Computed values

| Formula | Method | Remark | ΔE_f (vs. Ru(s), H2O(g), H2(g)) [eV] |
|---|---|---|---|
| Ru(OH) adsorbed on Ru(0001) | rev-vdW-DF2 | this method missed its lab check | 0.50 |